Computed values

* 4H-carborundum, fluorine–arsenic complex (FC–AsSi), 4H polytype, charge +1, spin 1/2, on the hexagonal site of Si and the quasi-cubic site of C, about C1 symmetry, nucleus: C with 4 Si at 1.87 to 1.89 Å, 4.62 Å from the atom with the most spin: r2SCAN on HSE06 geometries (remark: in a test radical the isotropic part was over 25% off the all-electron value) ¹³C isotropic hyperfine parameter a_iso 22.7 MHz, anisotropic ¹³C HFC A_aniso (A∥ = A_iso + 2A_aniso) 1.07 MHz
* C (space group Fd-3m), Al on C's site next to Be on C's site, charge 0, spin 1/2, about Cs symmetry, nucleus: C with 4 C at 1.53 to 1.55 Å, 2.41 Å from the atom with the most spin: PBEsol on HSE06 geometries ¹³C isotropic hyperfine parameter a_iso 12.2 MHz, anisotropic ¹³C HFC A_aniso (A∥ = A_iso + 2A_aniso) 3.70 MHz, spin density integrated over the atom's Voronoi cell 0.026 electrons